At the r²SCAN+rVV10 level, a top Zn atom (originally bonded to 5 F) carrying 1 PEt3 on ZnF2(110) (simulation cell with a 1.65 nm² cross-section parallel to the surface) shows an atomic charge of Zn from Bader analysis of 1.33 e, a total Bader charge on the ligands of 0.38 e, an outward displacement of the Zn atom of 0.29 angstrom, a shortest surface bond of the Zn atom of 2.09 angstrom and a Nb(Zn–surface), remaining of 5. According to r2SCAN, Zn_i in Al7BN8 (Cm) (alloy with an ordered atomic arrangement) (remark: the guest may have taken a host atom's site) has a Bader charge of the Zn atom in charge state 0 of 1.10 e.